{"formula": "dehydrated amorphous SiO2 surface exposing strained silicon atoms and bearing 1.4 free OH groups per square nanometer", "case": "C atom (in C4H8O; bonded to 3 H and C) of reacted butanal (inserted into a surface Si-O bond), adsorbed at an areal density of 0.69/nm²", "xc": "PBEsol ΔSCF on r2SCAN+rVV10 geometries", "remark": "not checked against measurements; one small patch, and a learned potential made the glass; the surface is metastable, as it has a lower form; other products may be lower", "core-level C 1s binding-energy shift (relative to C bonded to 3 H and C in gaseous butanal) [eV]": -0.57}
{"formula": "Ru(0001), with a quarter layer of O in hcp hollows (2×2)", "case": "C atom (in C10H9Ru; bonded to H, 2 C and Ru, and to Ru of the surface) of the adsorbed product of the step RuCp2 → C10H9Ru* + H* (RuCp2 dissociates at a C-H bond of a ring), coverage 0.99 per nm²", "xc": "RPBE ΔSCF on r2SCAN+rVV10 geometries", "remark": "not checked against measurements; the product may have lower forms", "core-level C 1s binding-energy shift (relative to C bonded to H, 2 C and Ru in gaseous RuCp2, after adding the adsorbate-free surface's work function) [eV]": -0.61}